First-principles data

- Ru₂Si/Si(111) Schottky contact, with interfacial F: r2SCAN with HSE06 band edges (remark: this method failed its lab check) electron barrier 0.60 eV, hole barrier 0.52 eV
- Ba0.5Sr0.5Zr0.5Ge0.5O3/Pb0.5Sr0.5HfO3 heterojunction, (001) orientation, at the in-plane lattice constant of Pb0.5Sr0.5HfO3: a dielectric-dependent hybrid+SOC (remark: this method failed a lab check: barrier for electrons) electron barrier from the first layer into the second -0.778 eV
- Pd(001) on a monoclinic tungsten trioxide-type WO₃(001) substrate: r2SCAN+rVV10 with HSE06 band edges electron barrier 0.34 eV
- LaGa₂(0001) (P6/mmm) deposited on CuGaS₂(110) (I4̄2d): r2SCAN+rVV10 with HSE06 band edges (remark: this method failed a lab check: a barrier's change between two metals on one substrate) electron barrier 0.84 eV, hole barrier 1.35 eV
- YIr₂(110) (Fd3̄m) deposited on AlSb(110) (F4̄3m): r2SCAN+rVV10 with HSE06 band edges (remark: this method failed a lab check: a barrier's change between two metals on one substrate) electron barrier 0.82 eV, hole barrier 0.74 eV
- film of TiSi₂(021) (Cmcm) on SrCaGe(100) (Pnma): r2SCAN+rVV10 shortest distance across 2.33 Å, interface dipole 2.61 eV
- Au₃Zr/Al₂O₃ interface: DFT (r2SCAN) (remark: a learned potential made the glass) work function of the parted electrode 4.197 eV, unrelaxed work of separation 1.490 J/m²
- Ga₀.₇₅Al₀.₂₅Sb/Ga₀.₈₇₅Al₀.₁₂₅Sb heterojunction, (001) orientation, at the in-plane lattice constant of In₀.₀₆₂₅Al₀.₉₃₇₅Sb: HSE06+SOC electron barrier from the first layer into the second -0.110 eV, hole barrier from the first layer into the second -0.066 eV, computed first layer's gap 0.733 eV, computed second layer's gap 0.557 eV
- Y₂BiO₂(001) (I4/mmm) deposited on AgCoO₂(101̄2) (P6₃/mmc): r2SCAN+rVV10 with HSE06 band edges (remark: this method failed a lab check: a barrier's change between two metals on one substrate) electron barrier 0.86 eV, hole barrier 1.93 eV
- I4/mmm Cs2HgO2(001) on F-43m CdS(110): r2SCAN+rVV10 with HSE06 band edges valence offset (film less substrate) 1.70 eV, conduction offset (film less substrate) 2.99 eV
- SiO₂/Si(001) abrupt interface with La substituted for Si, areal density 1.69 × 10¹⁴ cm⁻²: hybrid DFT (HSE06) (remark: energies inside the insulator are largely the cost of charging the slab; a lone dopant may differ; an idealized interface; this method failed its lab check) energy relative to the main interface site (in place of Si, in the interior of Si) 2.24 eV, energy relative to the main interface site (in place of Si, in the interface) 0.00 eV
- film of Li₃TaO₄(001) (C2/c) on LaCuO₂(011̄2) (R3̄m): r2SCAN+rVV10 with HSE06 band edges valence offset (film less substrate) -1.36 eV, conduction offset (film less substrate) 0.98 eV
- Sn₀.₂Si₀.₈O₂–4H-SiC interface: r2SCAN with hybrid band edges (remark: a learned potential made the glass) hole barrier 3.267 eV
- PtIn2 on 6H-SiC(0001): r2SCAN with HSE06 band edges (remark: this method failed its lab check) electron barrier 1.25 eV, hole barrier 1.66 eV
- film of Yb₃Si₅(101̄0) (P6̄2m) on YSe(100) (Fm3̄m): r2SCAN+rVV10 work of separation 1.47 J/m², shortest distance across 2.79 Å, contact potential 1.45 eV
- Fm-3m HoS(100) on Pnma LaInO3(100): r2SCAN+rVV10 with HSE06 band edges (remark: this method failed a lab check: a barrier's change between two metals on one substrate; 4f levels left out) electron barrier 0.13 eV, hole barrier 4.22 eV
- film of Nb₅B₆(010) (Cmmm) on BaZnOS(010) (Cmcm): r2SCAN+rVV10 (remark: this method failed a lab check: work of separation) work of separation 1.46 J/m²
- Ca(111) on a Zr-ended aluminium diboride-type ZrB₂(0001) substrate: r2SCAN+rVV10 work of separation 2.09 J/m², work of adhesion (at most twice the metal's surface energy) 1.12 J/m², contact angle 0 degrees
- Cd/GaP(110) Schottky contact: DFT (r2SCAN) interface energy 0.72 J/m²
- Ta₂B/InAlP₂(110) Schottky contact: r2SCAN with HSE06 band edges (remark: this method failed its lab check) electron barrier 0.71 eV, hole barrier 1.52 eV
- film of NaHoS₂(0001) (R3̄m) on RbErO₂(0001) (R3̄m): r2SCAN+rVV10 with HSE06 band edges (remark: 4f levels left out) valence offset (film less substrate) 0.58 eV, conduction offset (film less substrate) -1.40 eV
- Ta(110) on a rock salt-type HfN(001) substrate: r2SCAN+rVV10 work of separation 3.31 J/m², work of adhesion (at most twice the metal's surface energy) 3.31 J/m², contact angle 81 degrees, spacing 2.23 Å
- amorphous Lu0.7Y0.3O1.29N0.14 on GaN: r2SCAN with hybrid band edges (remark: a learned potential made the glass) hole barrier 0.019 eV
- NbS₂Cl₂ bilayer: r2SCAN+rVV10 normal stiffness 46.8 GPa/nm, shear stiffness 11.8 GPa/nm, gap between the layers' outermost nuclei 2.189 Å